First-principles data

r²SCAN predicts that an O atom (bonded to 1 In and 2 Ga; 3.97 Å from the defect) at an O vacancy holding two H (charge 0; as two H on metals; the missing O was bonded to 1 In, 1 Ga and 1 Zn; nearest metals Zn at 2.6 Å, In at 2.6 Å, Ga at 2.7 Å, Zn at 2.9 Å and Zn at 3.2 Å) in reduced-density amorphous InGaZnO4 (ρ = 5.53 g cm⁻³) (remark: such values missed their lab check; a learned potential made the glass) has a C_Q(¹⁷O) of 5.51 MHz and an asymmetry parameter of the nuclear quadrupole interaction of 0.33.